Computed values

- anatase (TiO2), vanadium at the titanium position, charge 0, spin 1/2, about Cs symmetry, nucleus: Ti with 6 O at 1.90 to 1.99 Å, 3.01 Å from the atom with the most spin, mean of 2 alike: r2SCAN on HSE06 geometries (remark: hardly checked against measurements for such a metal; in a test radical the isotropic part was over 25% off the all-electron value) ⁴⁷Ti Fermi contact term a_iso -5.03 MHz, axial component of the ⁴⁷Ti hyperfine tensor, (A∥ − a_iso)/2 -0.30 MHz